TiS (titanium monosulfide) (P-6m2) by LDA => formation energy per atom -1.7 eV per atom; vs experiment: TiS (P63/mmc): formation enthalpy -65 kcal/mol (298 K)
Sc16Ge15NbO56 (R-3m) by r²SCAN => formation energy per atom -2.8 eV per atom
CrFe2B4 (chromium iron boride) (Immm) by r²SCAN => formation energy per atom -0.3 eV per atom
Ti7Sn4 intermetallic (P63/mmc) by r²SCAN => formation energy per atom -0.4 eV per atom
chalcopyrite zinc tin phosphide by HSE06+D3 => formation energy per atom -0.2 eV per atom; vs experiment: formation enthalpy -86.6 kJ/mol
Ba16Al31BO64 (P1) by r²SCAN => formation energy per atom -3.3 eV per atom
Sc6Ru5Sn (Immm) by r²SCAN => formation energy per atom -0.6 eV per atom
Ta2VC3 (P-3m1) by r²SCAN => formation energy per atom -0.6 eV per atom
K2NaInAs2 (Ibam) by r2SCAN+rVV10 => formation energy per atom -0.7 eV per atom
Sc5Ni4Ge6 (scandium nickel germanide) (Immm) by r²SCAN => formation energy per atom -0.8 eV per atom
Ba4H6O (P63mc) by r²SCAN => formation energy per atom -1.0 eV per atom
Na4Ge2Te5 (P-1) by r2SCAN+rVV10 => formation energy per atom -0.7 eV per atom